First-principles data

formula, case, theory, remark, result
CuAu(101)–Ca-terminated orthorhombic perovskite-type CaSnO3(010) interface, -, r2SCAN+rVV10 with HSE06 band edges, -, ΦBn 0.90 eV
Si→Sb substitution at the ZrSi(001)/Si(111) junction interface, 1.95×10¹⁴ atoms/cm², DFT-r2SCAN, the contact is strongly strained; an idealized interface; this method failed its lab check, "site energy when replacing silicon in the interior of ZrSi, with the main interface site taken as zero 1.47 eV"
Bi(01-12) (R-3m)/VN(100) (Fm-3m) stack, -, r2SCAN+rVV10, -, W_sep 0.74 J/m²; smallest cross-interface atomic separation 3.16 Å; CPD 0.32 eV
monolayer WS2 on NiSi2(110), -, r2SCAN+rVV10 with HSE06 band edges, "this method failed a lab check: a barrier's change between two contacts, against spectra", ΦBn 0.975 eV; ΦBp 1.091 eV
Ir2P(100) (Fm-3m)/MgO(100) (Fm-3m) stack, -, r2SCAN+rVV10, this method failed a lab check: work of separation, W_sep 1.17 J/m²
"CdZnTe2(001) (P-4m2) [zincblende (100)]/ZnTe(100) (F-43m) stack, lattice match 2", -, r2SCAN+rVV10, -, W_sep 1.63 J/m²; min. cross-interface atomic distance 2.63 Å; interfacial dipole -0.02 eV
F-43m BeTe(110) on I-42d ZnSnP2(110), -, r2SCAN+rVV10 with dielectric-dependent hybrid r2SCAN band edges, not checked against measurements, VBO (film − the substrate) -0.01 eV; CBO (film − the substrate) 0.93 eV
Ra(110) (Im-3m) on GaP(110) (F-43m), -, r2SCAN+rVV10 with HSE06 band edges, this method failed a lab check: a barrier's change between two metals on one substrate, ΦBn 0.84 eV; ΦBp 1.37 eV
I23 Bi12SiO20(110) on I4/mcm BaTe2(112), -, r2SCAN+rVV10, -, W_sep 0.83 J/m²; smallest cross-interface atomic separation 2.52 Å; interfacial dipole -0.56 eV
Al(111)–SrO-terminated cubic perovskite-type SrTiO3(001) interface, -, r2SCAN+rVV10, this method failed its lab check, W_sep 1.16 J/m²; W_adh (upper limit 2 × metal surface energy) 1.16 J/m²; contact angle 83 deg
AlInAs2(112) (P-4m2) [zincblende (110)]/K2SiF6(110) (Fm-3m) stack, -, r2SCAN+rVV10, -, W_sep 0.34 J/m²; smallest cross-interface atomic separation 1.90 Å; interfacial dipole 1.72 eV
Tl(0001)–scheelite-type CaWO4(112) interface, -, r2SCAN+rVV10, -, interface distance d_int 2.05 Å
GaN covered by Ga0.6Sc0.4O1.5, -, r2SCAN with hybrid band edges, a learned potential made the glass; this method failed a lab check: barrier for electrons, CBO (insulator − the semiconductor) 1.024 eV
Tl(0001)/1L Bi2Te3, -, r2SCAN+rVV10, -, work of adhesion W_adh for rigid separation 0.471 J/m²; vertical distance between the monolayer and the surface 3.086 Å; WF of the contact 3.609 eV; ΔE_vac on adding the sheet 0.583 eV
Pt3Zn on AlN(0001), -, DFT-r2SCAN, -, interface energy 1.29 J/m²
Ti3Ga/AlN(000-1) metal-semiconductor junction, -, r2SCAN with HSE06 band edges, this method failed its lab check, ΦBn 0.68 eV; ΦBp 4.93 eV